formula	space group	system	theory	remark	result
W$_{2}$S$_{3}$Te	R3m, rhombohedral	-	HSE06	-	calculated largest energy gap near the Fermi level 0.955 eV; calculated highest occupied to lowest unoccupied eigenvalue gap 0.955 eV
WMoS$_{4}$	P$\bar{3}$m1, trigonal	point defect P$_{\mathrm{S}}$ (site 3 of 4), 1 in 32	LDA	doubtful: it includes the strain energy of another functional's geometry	energy of substitution 1.91 eV
ScAl$_{3}$C$_{3}$	P6$_{3}$/mmc, hexagonal	neutral point defect H$_{\mathrm{i}}$, 56-atom cell	PBE	-	calculated highest occupied to lowest unoccupied eigenvalue gap 0.000 eV
FeAlO2Cl2	Pmm2	sheet, 2 layers	rev-vdW-DF2	not the ground state; doubtful	density of states within about 0.2 eV of the Fermi energy 0.569 states/eV per atom